Relaxed structures from a DFT study of these cases:
- the C-N pair (interstitial C and interstitial N) in Co (Fm-3m); 108-site supercell
- interstitial C in Co (Fm-3m); 108-site supercell
- interstitial N in Co (Fm-3m); 108-site supercell

They can include metastable forms, forms that only their symmetry keeps from distorting, and reference structures, such as a clean host or a free molecule. Many lattices were held, and may come from another functional. Learned potentials proposed many of the starting structures, and made any amorphous part.

A supercell with N in place of Co (107 Co and 1 N atoms, net moment 192.2 μB), relaxed in r2SCAN:
108
Lattice="0 -10.5386 0 -10.5386 0 0 0 0 -10.5386" pbc="T T T"
Co -7.031 -10.535 -10.535
Co -3.508 -10.535 -10.535
Co 0 -10.524 -10.524
Co -8.797 -8.782 -10.524
Co -5.269 -8.782 -10.536
Co -1.742 -8.782 -10.524
Co -7.031 -7.029 -10.535
Co -3.508 -7.029 -10.535
Co 0 -7.04 -10.524
Co -8.785 -5.274 -10.535
Co -5.269 -5.273 -10.536
Co -1.753 -5.274 -10.535
Co -7.029 -3.513 -10.536
Co -3.509 -3.513 -10.536
Co 0 -3.513 -10.536
Co -8.785 -1.751 -10.535
Co -5.269 -1.753 -10.536
Co -1.753 -1.751 -10.535
Co -8.797 -10.524 -8.782
Co -5.269 -10.536 -8.782
Co -1.742 -10.524 -8.782
Co -7.027 -8.782 -8.782
Co -3.511 -8.782 -8.782
N 0 -8.782 -8.782
Co -8.797 -7.04 -8.782
Co -5.269 -7.028 -8.782
Co -1.742 -7.04 -8.782
Co -7.038 -5.281 -8.782
Co -3.501 -5.281 -8.782
Co 0 -5.271 -8.782
Co -8.784 -3.513 -8.782
Co -5.269 -3.513 -8.782
Co -1.754 -3.513 -8.782
Co 0 -1.755 -8.782
Co -7.038 -1.744 -8.782
Co -3.501 -1.744 -8.782
Co -7.031 -10.535 -7.029
Co -3.508 -10.535 -7.029
Co 0 -10.524 -7.04
Co -8.797 -8.782 -7.04
Co -5.269 -8.782 -7.028
Co -1.742 -8.782 -7.04
Co -7.031 -7.029 -7.029
Co -3.508 -7.029 -7.029
Co 0 -7.04 -7.04
Co -8.785 -5.274 -7.029
Co -5.269 -5.273 -7.028
Co -1.753 -5.274 -7.029
Co -7.029 -3.513 -7.028
Co -3.509 -3.513 -7.028
Co 0 -3.513 -7.028
Co -8.785 -1.751 -7.029
Co -5.269 -1.753 -7.028
Co -1.753 -1.751 -7.029
Co -8.785 -10.535 -5.274
Co -5.269 -10.536 -5.273
Co -1.753 -10.535 -5.274
Co -7.038 -8.782 -5.281
Co -3.501 -8.782 -5.281
Co 0 -8.782 -5.271
Co -8.785 -7.029 -5.274
Co -5.269 -7.028 -5.273
Co -1.753 -7.029 -5.274
Co -7.028 -5.271 -5.271
Co -3.511 -5.271 -5.271
Co 0 -5.281 -5.281
Co -8.785 -3.513 -5.273
Co -5.269 -3.513 -5.271
Co -1.754 -3.513 -5.273
Co -7.028 -1.754 -5.271
Co -3.511 -1.754 -5.271
Co 0 -1.744 -5.281
Co -7.029 -10.536 -3.513
Co -3.509 -10.536 -3.513
Co 0 -10.536 -3.513
Co -8.784 -8.782 -3.513
Co -5.269 -8.782 -3.513
Co -1.754 -8.782 -3.513
Co -7.029 -7.028 -3.513
Co -3.509 -7.028 -3.513
Co 0 -7.028 -3.513
Co -8.785 -5.273 -3.513
Co -5.269 -5.271 -3.513
Co -1.754 -5.273 -3.513
Co -7.028 -3.513 -3.513
Co -3.511 -3.513 -3.513
Co 0 -3.513 -3.513
Co -8.785 -1.753 -3.513
Co -5.269 -1.754 -3.513
Co -1.754 -1.753 -3.513
Co -8.785 -10.535 -1.751
Co -5.269 -10.536 -1.753
Co -1.753 -10.535 -1.751
Co 0 -8.782 -1.755
Co -8.785 -7.029 -1.751
Co -5.269 -7.028 -1.753
Co -1.753 -7.029 -1.751
Co -7.028 -5.271 -1.754
Co -3.511 -5.271 -1.754
Co -8.785 -3.513 -1.753
Co -5.269 -3.513 -1.754
Co -1.754 -3.513 -1.753
Co -7.028 -1.754 -1.754
Co -3.511 -1.754 -1.754
Co -7.038 -8.782 -1.744
Co -3.501 -8.782 -1.744
Co 0 -5.281 -1.744
Co 0 -1.744 -1.744

A supercell with N in place of Co (107 Co and 1 N atoms, net moment 189.9 μB), relaxed in r2SCAN:
108
Lattice="0 -10.5386 0 -10.5386 0 0 0 0 -10.5386" pbc="T T T"
Co -8.694 -8.782 -10.507
Co -5.269 -8.782 -10.537
Co -1.845 -8.782 -10.507
N 0 -8.782 -10.48
Co -7.017 -7.019 -10.537
Co -3.521 -7.019 -10.537
Co 0 -6.937 -10.507
Co -8.775 -5.261 -10.537
Co -5.269 -5.264 -10.537
Co -1.763 -5.261 -10.537
Co -7.021 -3.513 -10.537
Co -3.518 -3.513 -10.537
Co 0 -3.513 -10.537
Co -8.775 -1.765 -10.537
Co -5.269 -1.762 -10.537
Co -1.763 -1.765 -10.537
Co 0 -0.089 -10.507
Co -7.017 -0.007 -10.537
Co -3.521 -0.007 -10.537
Co -5.269 -10.537 -8.778
Co -7.028 -8.782 -8.77
Co -3.51 -8.782 -8.77
Co -8.769 -7.013 -8.766
Co -5.269 -7.027 -8.778
Co -1.769 -7.013 -8.766
Co -7.03 -5.273 -8.779
Co -3.509 -5.273 -8.779
Co 0 -5.272 -8.77
Co -8.784 -3.513 -8.778
Co -5.269 -3.513 -8.775
Co -1.755 -3.513 -8.778
Co -7.03 -1.752 -8.779
Co -3.509 -1.752 -8.779
Co 0 -1.754 -8.77
Co -8.769 -0.013 -8.766
Co -1.769 -0.013 -8.766
Co 0 -10.527 -7.036
Co -8.794 -8.782 -7.036
Co -5.269 -8.782 -7.022
Co -1.745 -8.782 -7.036
Co -7.025 -7.025 -7.022
Co -3.514 -7.025 -7.022
Co 0 -7.038 -7.036
Co -8.781 -5.268 -7.022
Co -5.269 -5.27 -7.026
Co -1.757 -5.268 -7.022
Co -7.027 -3.513 -7.026
Co -3.512 -3.513 -7.026
Co 0 -3.513 -7.022
Co -8.781 -1.757 -7.022
Co -5.269 -1.755 -7.026
Co -1.757 -1.757 -7.022
Co -7.025 -0.001 -7.022
Co -3.514 -0.001 -7.022
Co -7.034 -8.782 -5.28
Co -3.505 -8.782 -5.28
Co 0 -8.782 -5.28
Co -8.782 -7.025 -5.27
Co -5.269 -7.026 -5.272
Co -1.757 -7.025 -5.27
Co -7.026 -5.269 -5.27
Co -3.513 -5.269 -5.27
Co 0 -5.277 -5.28
Co -8.782 -3.513 -5.272
Co -5.269 -3.513 -5.271
Co -1.757 -3.513 -5.272
Co -7.026 -1.756 -5.27
Co -3.513 -1.756 -5.27
Co 0 -1.748 -5.28
Co -8.782 0 -5.27
Co -5.269 0 -5.272
Co -1.757 0 -5.27
Co -7.026 -10.537 -3.517
Co -3.512 -10.537 -3.517
Co -8.783 -8.782 -3.521
Co -5.269 -8.782 -3.519
Co -1.756 -8.782 -3.521
Co -7.026 -7.027 -3.517
Co -3.512 -7.027 -3.517
Co 0 -7.026 -3.521
Co -8.783 -5.27 -3.517
Co -5.269 -5.27 -3.516
Co -1.755 -5.27 -3.517
Co -7.027 -3.513 -3.516
Co -3.512 -3.513 -3.516
Co 0 -3.513 -3.519
Co -8.783 -1.756 -3.517
Co -5.269 -1.756 -3.516
Co -1.755 -1.756 -3.517
Co 0 0.001 -3.521
Co -7.024 -8.782 -1.758
Co -3.515 -8.782 -1.758
Co 0 -8.782 -1.814
Co -8.768 -7.011 -1.768
Co -5.269 -7.025 -1.759
Co -1.771 -7.011 -1.768
Co -7.024 -5.268 -1.757
Co -3.515 -5.268 -1.757
Co 0 -5.267 -1.758
Co -8.782 -3.513 -1.759
Co -5.269 -3.513 -1.763
Co -1.757 -3.513 -1.759
Co -7.024 -1.758 -1.757
Co -3.515 -1.758 -1.757
Co 0 -1.758 -1.758
Co -8.768 -0.015 -1.768
Co -5.269 -0.001 -1.759
Co -1.771 -0.015 -1.768

A supercell with interstitial N (108 Co and 1 N atoms, net moment 191.3 μB), relaxed in r2SCAN:
109
Lattice="0 -10.5386 0 -10.5386 0 0 0 0 -10.5386" pbc="T T T"
Co -3.513 -8.782 -8.897
Co -10.526 -8.782 -8.793
Co -7.038 -8.782 -8.793
Co -8.782 -7.021 -8.787
Co -5.29 -7.005 -8.803
Co -1.736 -7.005 -8.803
Co -10.534 -5.265 -8.785
Co -7.03 -5.265 -8.785
Co -3.513 -5.257 -8.793
Co -8.782 -3.513 -8.789
Co -5.274 -3.513 -8.787
Co -1.752 -3.513 -8.787
Co -10.534 -1.761 -8.785
Co -7.03 -1.761 -8.785
Co -3.513 -1.769 -8.793
Co -8.782 -0.005 -8.787
Co -5.29 -0.021 -8.803
Co -1.736 -0.021 -8.803
Co -8.782 -8.782 -7.026
Co -5.385 -8.782 -7.026
N -3.513 -8.782 -7.026
Co -1.641 -8.782 -7.026
Co -10.526 -7.015 -7.026
Co -7.038 -7.015 -7.026
Co -3.513 -6.91 -7.026
Co -8.782 -5.261 -7.026
Co -5.28 -5.257 -7.026
Co -1.745 -5.257 -7.026
Co -10.53 -3.513 -7.026
Co -7.034 -3.513 -7.026
Co -3.513 -3.513 -7.026
Co -8.782 -1.765 -7.026
Co -5.28 -1.769 -7.026
Co -1.745 -1.769 -7.026
Co -3.513 -0.115 -7.026
Co -10.526 -0.011 -7.026
Co -7.038 -0.011 -7.026
Co -10.526 -8.782 -5.258
Co -7.038 -8.782 -5.258
Co -8.782 -7.021 -5.264
Co -10.534 -5.265 -5.266
Co -7.03 -5.265 -5.266
Co -3.513 -5.257 -5.258
Co -8.782 -3.513 -5.263
Co -5.274 -3.513 -5.264
Co -1.752 -3.513 -5.264
Co -10.534 -1.761 -5.266
Co -7.03 -1.761 -5.266
Co -3.513 -1.769 -5.258
Co -8.782 -0.005 -5.264
Co -3.513 -8.782 -5.154
Co -5.29 -7.005 -5.249
Co -1.736 -7.005 -5.249
Co -5.29 -0.021 -5.249
Co -1.736 -0.021 -5.249
Co -8.782 -8.782 -3.504
Co -5.28 -8.782 -3.501
Co -1.745 -8.782 -3.501
Co -10.534 -7.022 -3.508
Co -7.03 -7.022 -3.508
Co -3.513 -7.015 -3.501
Co -8.782 -5.266 -3.51
Co -5.273 -5.265 -3.508
Co -1.753 -5.265 -3.508
Co -10.536 -3.513 -3.51
Co -7.029 -3.513 -3.51
Co -3.513 -3.513 -3.504
Co -8.782 -1.759 -3.51
Co -5.273 -1.761 -3.508
Co -1.753 -1.761 -3.508
Co -10.534 -0.003 -3.508
Co -7.03 -0.003 -3.508
Co -3.513 -0.011 -3.501
Co -10.53 -8.782 -1.756
Co -7.034 -8.782 -1.756
Co -3.513 -8.782 -1.756
Co -8.782 -7.019 -1.756
Co -5.274 -7.021 -1.756
Co -1.752 -7.021 -1.756
Co -10.536 -5.266 -1.756
Co -7.029 -5.266 -1.756
Co -3.513 -5.261 -1.756
Co -8.782 -3.513 -1.756
Co -5.276 -3.513 -1.756
Co -1.75 -3.513 -1.756
Co -10.536 -1.759 -1.756
Co -7.029 -1.759 -1.756
Co -3.513 -1.765 -1.756
Co -8.782 -0.007 -1.756
Co -5.274 -0.005 -1.756
Co -1.752 -0.005 -1.756
Co -8.782 -8.782 -0.009
Co -5.28 -8.782 -0.012
Co -1.745 -8.782 -0.012
Co -10.534 -7.022 -0.005
Co -7.03 -7.022 -0.005
Co -3.513 -7.015 -0.012
Co -8.782 -5.266 -0.003
Co -5.273 -5.265 -0.005
Co -1.753 -5.265 -0.005
Co -10.536 -3.513 -0.003
Co -7.029 -3.513 -0.003
Co -3.513 -3.513 -0.009
Co -8.782 -1.759 -0.003
Co -5.273 -1.761 -0.005
Co -1.753 -1.761 -0.005
Co -10.534 -0.003 -0.005
Co -7.03 -0.003 -0.005
Co -3.513 -0.011 -0.012

A supercell with interstitial C and interstitial N (1 C, 108 Co and 1 N atoms, net moment 189.1 μB), relaxed in r2SCAN:
110
Lattice="0 -10.5386 0 -10.5386 0 0 0 0 -10.5386" pbc="T T T"
Co -8.793 -10.517 -8.782
Co -1.739 -10.521 -8.782
Co -5.262 -10.396 -8.782
Co -10.533 -8.776 -8.782
Co -7.047 -8.771 -8.782
Co -3.491 -8.762 -8.782
Co -8.788 -7.032 -8.782
Co -5.287 -7.048 -8.782
Co -1.736 -7.036 -8.782
Co -3.523 -5.409 -8.782
Co -10.528 -5.29 -8.782
Co -7.043 -5.287 -8.782
Co -5.351 -3.587 -8.782
N -3.456 -3.569 -8.782
Co -8.802 -3.534 -8.782
Co -1.617 -3.503 -8.782
Co -7.168 -1.764 -8.782
Co -10.516 -1.739 -8.782
C -5.333 -1.693 -8.782
Co -3.438 -1.675 -8.782
Co -10.535 -10.532 -7.018
Co -7.047 -10.517 -7.007
Co -3.499 -10.514 -7
Co -8.786 -8.778 -7.017
Co -5.273 -8.767 -7.004
Co -1.748 -8.78 -7.018
Co -10.532 -7.032 -7.016
Co -7.033 -7.029 -7.018
Co -3.51 -7.041 -7.008
Co -8.784 -5.277 -7.018
Co -5.286 -5.298 -6.997
Co -1.732 -5.294 -7.004
Co -10.523 -3.516 -7.008
Co -7.05 -3.527 -7
Co -8.798 -1.753 -7.004
Co -1.728 -1.74 -6.997
Co -3.5 -3.526 -6.905
Co -5.286 -1.74 -6.91
Co -8.786 -10.533 -5.264
Co -5.273 -10.524 -5.255
Co -1.752 -10.533 -5.261
Co -10.537 -8.781 -5.263
Co -7.031 -8.779 -5.264
Co -3.51 -8.78 -5.256
Co -8.783 -7.027 -5.263
Co -5.272 -7.028 -5.254
Co -1.751 -7.031 -5.263
Co -10.534 -5.275 -5.263
Co -7.031 -5.274 -5.261
Co -3.51 -5.283 -5.255
Co -8.784 -3.516 -5.256
Co -5.277 -3.52 -5.253
Co -1.743 -3.516 -5.255
Co -10.537 -1.753 -5.254
Co -7.041 -1.753 -5.255
Co -3.506 -1.749 -5.253
Co -10.537 -10.531 -3.513
Co -7.032 -10.533 -3.513
Co -3.511 -10.529 -3.513
Co -8.785 -8.78 -3.513
Co -5.276 -8.775 -3.513
Co -1.749 -8.78 -3.513
Co -10.536 -7.028 -3.513
Co -7.033 -7.028 -3.513
Co -3.507 -7.033 -3.513
Co -8.784 -5.277 -3.513
Co -5.273 -5.278 -3.513
Co -1.75 -5.276 -3.513
Co -10.531 -3.519 -3.513
Co -7.035 -3.515 -3.513
Co -3.51 -3.516 -3.513
Co -5.274 -1.752 -3.513
Co -1.747 -1.753 -3.513
Co -8.789 -1.75 -3.513
Co -8.786 -10.533 -1.762
Co -5.273 -10.524 -1.77
Co -1.752 -10.533 -1.764
Co -10.537 -8.781 -1.763
Co -7.031 -8.779 -1.762
Co -3.51 -8.78 -1.77
Co -8.783 -7.027 -1.763
Co -5.272 -7.028 -1.771
Co -1.751 -7.031 -1.763
Co -10.534 -5.275 -1.763
Co -7.031 -5.274 -1.764
Co -3.51 -5.283 -1.771
Co -8.784 -3.516 -1.77
Co -5.277 -3.52 -1.773
Co -1.743 -3.516 -1.771
Co -10.537 -1.753 -1.771
Co -7.041 -1.753 -1.77
Co -3.506 -1.749 -1.773
Co -3.5 -3.526 -0.121
Co -5.286 -1.74 -0.115
Co -10.535 -10.532 -0.007
Co -7.047 -10.517 -0.018
Co -3.499 -10.514 -0.026
Co -8.786 -8.778 -0.009
Co -5.273 -8.767 -0.021
Co -1.748 -8.78 -0.008
Co -10.532 -7.032 -0.009
Co -7.033 -7.029 -0.007
Co -3.51 -7.041 -0.018
Co -8.784 -5.277 -0.008
Co -5.286 -5.298 -0.029
Co -1.732 -5.294 -0.021
Co -10.523 -3.516 -0.018
Co -7.05 -3.527 -0.026
Co -8.798 -1.753 -0.021
Co -1.728 -1.74 -0.029

A supercell with interstitial C and interstitial N (1 C, 108 Co and 1 N atoms, net moment 188.7 μB), relaxed in r2SCAN:
110
Lattice="0 -10.5386 0 -10.5386 0 0 0 0 -10.5386" pbc="T T T"
Co -8.801 -10.537 -8.782
Co -1.738 -10.537 -8.782
Co -7.14 -8.78 -8.782
Co -3.399 -8.78 -8.782
Co 0 -8.773 -8.782
N -5.269 -8.692 -8.782
Co -8.802 -7.018 -8.782
Co -1.736 -7.018 -8.782
Co -5.269 -6.857 -8.782
Co -7.063 -5.268 -8.782
Co -3.475 -5.268 -8.782
Co 0 -5.268 -8.782
Co -5.269 -3.676 -8.782
Co -8.802 -3.519 -8.782
Co -1.736 -3.519 -8.782
C -5.269 -1.852 -8.782
Co -7.136 -1.762 -8.782
Co -3.403 -1.762 -8.782
Co 0 -1.765 -8.782
Co -5.269 -0.006 -8.782
Co -8.796 -8.779 -7.013
Co -1.742 -8.779 -7.013
Co -7.05 -7.003 -7.001
Co -3.488 -7.003 -7.001
Co 0 -7.022 -7.015
Co -8.793 -5.268 -7.019
Co -5.269 -5.268 -6.988
Co -1.746 -5.268 -7.019
Co -7.048 -3.531 -7.003
Co -3.49 -3.531 -7.003
Co 0 -3.515 -7.016
Co -8.797 -1.76 -7.013
Co -1.741 -1.76 -7.013
Co -7.064 -0.005 -6.987
Co -3.474 -0.005 -6.987
Co 0 -0.001 -7.019
Co -5.269 -8.78 -6.912
Co -5.269 -1.762 -6.916
Co -5.269 -10.537 -5.251
Co -7.038 -8.779 -5.255
Co -3.5 -8.779 -5.255
Co 0 -8.78 -5.259
Co -8.789 -7.023 -5.263
Co -1.75 -7.023 -5.263
Co -7.033 -5.268 -5.258
Co -3.506 -5.268 -5.258
Co 0 -5.269 -5.264
Co -8.788 -3.515 -5.263
Co -1.751 -3.515 -5.263
Co -7.039 -1.76 -5.254
Co -3.5 -1.76 -5.254
Co 0 -1.759 -5.259
Co -8.79 -0.001 -5.261
Co -1.748 -0.001 -5.261
Co -5.269 -7.018 -5.249
Co -5.269 -3.519 -5.249
Co -8.792 -8.78 -3.513
Co -5.269 -8.773 -3.513
Co -1.746 -8.78 -3.513
Co -7.036 -7.022 -3.513
Co -3.502 -7.022 -3.513
Co 0 -7.021 -3.513
Co -8.788 -5.269 -3.513
Co -5.269 -5.268 -3.513
Co -1.751 -5.269 -3.513
Co -7.035 -3.515 -3.513
Co -3.503 -3.515 -3.513
Co 0 -3.518 -3.513
Co -8.792 -1.759 -3.513
Co -5.269 -1.765 -3.513
Co -1.746 -1.759 -3.513
Co -7.032 -0.001 -3.513
Co -3.507 -0.001 -3.513
Co 0 -0.001 -3.513
Co -5.269 -10.537 -1.775
Co -7.038 -8.779 -1.771
Co -3.5 -8.779 -1.771
Co 0 -8.78 -1.766
Co -8.789 -7.023 -1.763
Co -5.269 -7.018 -1.777
Co -1.75 -7.023 -1.763
Co -7.033 -5.268 -1.767
Co -3.506 -5.268 -1.767
Co 0 -5.269 -1.762
Co -8.788 -3.515 -1.762
Co -5.269 -3.519 -1.776
Co -1.751 -3.515 -1.762
Co -7.039 -1.76 -1.772
Co -3.5 -1.76 -1.772
Co 0 -1.759 -1.767
Co -8.79 -0.001 -1.765
Co -1.748 -0.001 -1.765
Co -5.269 -8.78 -0.114
Co -5.269 -1.762 -0.11
Co -8.796 -8.779 -0.012
Co -1.742 -8.779 -0.012
Co -7.05 -7.003 -0.024
Co -3.488 -7.003 -0.024
Co 0 -7.022 -0.01
Co -8.793 -5.268 -0.007
Co -5.269 -5.268 -0.038
Co -1.746 -5.268 -0.007
Co -7.048 -3.531 -0.022
Co -3.49 -3.531 -0.022
Co 0 -3.515 -0.01
Co -8.797 -1.76 -0.013
Co -1.741 -1.76 -0.013
Co -7.064 -0.005 -0.038
Co -3.474 -0.005 -0.038
Co 0 -0.001 -0.006

A supercell with interstitial C and interstitial N (1 C, 108 Co and 1 N atoms, net moment 189.6 μB), relaxed in r2SCAN:
110
Lattice="0 -10.5386 0 -10.5386 0 0 0 0 -10.5386" pbc="T T T"
Co -10.523 -10.534 -10.53
Co -8.782 -8.774 -10.537
Co -5.287 -8.752 -10.527
Co -1.729 -8.755 -10.519
Co -7.031 -7.021 -10.538
Co -3.509 -7.011 -10.53
Co -8.785 -5.272 -10.534
Co -1.748 -5.269 -10.537
Co -10.534 -3.518 -10.538
Co -1.726 -1.774 -10.527
Co -3.485 -10.51 -10.43
Co -8.791 -10.529 -8.773
Co -1.728 -10.525 -8.77
Co -5.273 -10.434 -8.772
Co -10.53 -8.767 -8.778
Co -7.04 -8.771 -8.778
Co -3.5 -8.754 -8.77
Co -8.787 -7.022 -8.779
Co -5.273 -7.022 -8.777
Co -1.741 -7.017 -8.778
Co -10.535 -5.275 -8.779
Co -7.038 -5.279 -8.779
Co -3.503 -5.278 -8.773
Co -5.271 -3.624 -8.78
Co -8.792 -3.526 -8.779
Co -1.745 -3.527 -8.778
Co -10.535 -1.76 -8.777
Co -7.137 -1.759 -8.78
C -5.274 -1.761 -8.773
Co -3.408 -1.76 -8.772
Co -10.528 -10.534 -7.023
Co -7.051 -10.525 -7.008
Co -3.494 -10.52 -7.009
Co -8.785 -8.773 -7.022
Co -5.273 -8.769 -7.016
Co -1.745 -8.771 -7.025
Co -10.534 -7.022 -7.02
Co -7.032 -7.025 -7.023
Co -3.509 -7.015 -7.023
Co -8.787 -5.274 -7.022
Co -5.278 -5.282 -7.015
Co -1.748 -5.272 -7.022
Co -7.048 -3.535 -7.006
Co -3.499 -3.538 -7.008
Co 0 -3.519 -7.023
Co -8.795 -1.765 -7.015
Co -1.743 -1.76 -7.016
Co -5.281 -1.768 -6.912
Co -8.787 -10.536 -5.274
Co -5.28 -10.529 -5.271
Co -1.74 -10.533 -5.28
Co -10.533 -8.775 -5.271
Co -7.032 -8.777 -5.271
Co -3.508 -8.765 -5.28
Co -8.784 -7.024 -5.269
Co -5.272 -7.024 -5.267
Co -1.75 -7.02 -5.271
Co -10.537 -5.272 -5.269
Co -7.034 -5.277 -5.268
Co -3.511 -5.275 -5.274
Co -8.79 -3.521 -5.268
Co -5.275 -3.533 -5.261
Co -1.752 -3.519 -5.271
Co -10.537 -1.759 -5.267
Co -7.046 -1.763 -5.261
Co -3.504 -1.767 -5.271
Co -3.505 -10.531 -3.633
Co -10.527 -10.531 -3.522
Co -7.041 -10.537 -3.525
Co -8.783 -8.775 -3.516
Co -5.287 -8.755 -3.534
Co -1.733 -8.759 -3.532
Co -10.533 -7.02 -3.514
Co -7.035 -7.024 -3.516
Co -3.505 -7.014 -3.522
Co -8.786 -5.273 -3.518
Co -5.275 -5.282 -3.518
Co -1.75 -5.27 -3.516
Co -10.537 -3.522 -3.516
Co -7.037 -3.524 -3.517
Co -3.511 -3.528 -3.525
Co -8.794 -1.762 -3.518
Co -5.293 -1.78 -3.537
Co -1.73 -1.774 -3.534
Co -8.784 -10.534 -1.76
Co -5.383 -10.536 -1.767
N -3.51 -10.536 -1.762
Co -10.526 -8.769 -1.757
Co -7.036 -8.769 -1.76
Co -3.513 -8.667 -1.754
Co -8.782 -7.018 -1.757
Co -5.278 -7.014 -1.764
Co -1.743 -7.013 -1.757
Co -10.53 -5.27 -1.757
Co -7.038 -5.275 -1.76
Co -3.508 -5.271 -1.76
Co -8.788 -3.526 -1.76
Co -5.282 -3.541 -1.772
Co -1.743 -3.523 -1.76
Co -3.51 -1.87 -1.767
Co -10.527 -1.766 -1.764
Co -7.054 -1.769 -1.772
Co -1.641 0 -1.754
Co -5.299 -1.786 -0.094
Co -7.052 -10.525 -0.01
Co -10.531 -7.018 -0.002
Co -5.274 -5.28 -0.008
Co -7.048 -3.535 -0.016
Co -3.499 -3.539 -0.01
Co -8.793 -1.761 -0.008

A supercell with interstitial C and interstitial N (1 C, 108 Co and 1 N atoms, net moment 189.2 μB), relaxed in r2SCAN:
110
Lattice="0 -10.5386 0 -10.5386 0 0 0 0 -10.5386" pbc="T T T"
Co -8.795 -8.78 -10.531
Co -1.743 -8.78 -10.531
Co -7.049 -7.003 -10.521
Co -3.49 -7.003 -10.521
Co 0 -3.516 -10.537
Co -7.064 -0.005 -10.533
Co -3.474 -0.005 -10.533
Co 0 -0.002 -10.537
Co -5.269 -8.769 -10.434
Co -8.796 -10.531 -8.777
Co -1.743 -10.531 -8.777
Co -5.269 -10.439 -8.761
Co -7.046 -8.771 -8.771
Co -3.492 -8.771 -8.771
Co 0 -8.776 -8.775
Co -8.794 -7.023 -8.779
Co -5.269 -7.012 -8.77
Co -1.744 -7.023 -8.779
Co -7.04 -5.274 -8.777
Co -3.498 -5.274 -8.777
Co 0 -5.276 -8.781
Co -5.269 -3.623 -8.769
Co -8.796 -3.524 -8.78
Co -1.743 -3.524 -8.78
Co -7.133 -1.76 -8.778
C -5.269 -1.759 -8.779
Co -3.405 -1.76 -8.778
Co 0 -1.759 -8.78
Co -7.047 -10.524 -7.006
Co -3.491 -10.524 -7.006
Co -8.794 -8.778 -7.023
Co -5.269 -8.769 -7.009
Co -1.745 -8.778 -7.023
Co -7.035 -7.02 -7.023
Co -3.503 -7.02 -7.023
Co 0 -7.021 -7.022
Co -8.79 -5.27 -7.024
Co -5.269 -5.272 -7.012
Co -1.748 -5.27 -7.024
Co -7.05 -3.529 -7.009
Co -3.488 -3.529 -7.009
Co 0 -3.515 -7.024
Co -8.796 -1.759 -7.015
Co -1.743 -1.759 -7.015
Co 0 -0.002 -7.023
Co -5.269 -1.77 -6.916
Co -5.269 -10.537 -5.27
Co -7.04 -8.776 -5.275
Co -3.498 -8.776 -5.275
Co 0 -8.78 -5.275
Co -8.791 -7.022 -5.272
Co -5.269 -7.011 -5.273
Co -1.747 -7.022 -5.272
Co -7.035 -5.268 -5.271
Co -3.503 -5.268 -5.271
Co 0 -5.268 -5.27
Co -8.79 -3.514 -5.269
Co -5.269 -3.527 -5.267
Co -1.748 -3.514 -5.269
Co -7.04 -1.761 -5.265
Co -3.498 -1.761 -5.265
Co 0 -1.757 -5.263
Co -8.791 0.001 -5.27
Co -1.748 0.001 -5.27
Co -5.269 -8.766 -3.629
Co 0 -10.537 -3.515
Co -8.796 -8.78 -3.522
Co -1.742 -8.78 -3.522
Co -7.053 -7.005 -3.533
Co -3.485 -7.005 -3.533
Co 0 -7.022 -3.516
Co -8.791 -5.267 -3.516
Co -5.269 -5.265 -3.528
Co -1.747 -5.267 -3.516
Co -7.035 -3.516 -3.518
Co -3.503 -3.516 -3.518
Co 0 -3.516 -3.518
Co -8.794 -1.759 -3.515
Co -5.269 -1.769 -3.526
Co -1.744 -1.759 -3.515
Co -7.049 -0.018 -3.535
Co -3.49 -0.018 -3.535
Co -7.139 -8.782 -1.757
N -5.269 -8.782 -1.756
Co -3.399 -8.782 -1.757
Co 0 -8.781 -1.757
Co -8.796 -7.017 -1.759
Co -1.742 -7.017 -1.759
Co -5.269 -6.91 -1.773
Co -7.04 -5.263 -1.762
Co -3.498 -5.263 -1.762
Co 0 -5.264 -1.758
Co -8.794 -3.515 -1.76
Co -5.269 -3.529 -1.77
Co -1.745 -3.515 -1.76
Co -7.046 -1.767 -1.767
Co -3.492 -1.767 -1.767
Co 0 -1.763 -1.763
Co -5.269 -0.104 -1.77
Co -8.795 -0.008 -1.759
Co -1.743 -0.008 -1.759
Co -5.269 -1.778 -0.099
Co 0 -7.023 -0.002
Co -8.791 -5.269 -0.001
Co -5.269 -5.269 -0.001
Co -1.748 -5.269 -0.001
Co -7.047 -3.532 -0.015
Co -3.491 -3.532 -0.015
Co -8.796 -1.762 -0.007
Co -1.743 -1.762 -0.007
